1. glassy Al₂O₃-Ta₂O₅ (43 mol% Ta₂O₅, balance Al₂O₃): r2SCAN (remark: a learned potential made the glass) εs 13.1